Simulation summary

compound, space group, functional, "calculated QP gap Eg (G₀W₀, no e–h interaction) [eV]"
B1 Be1 Li1 O3, "Cc, no. 9", "G0W0 from r2SCAN, before the exciton", 11.34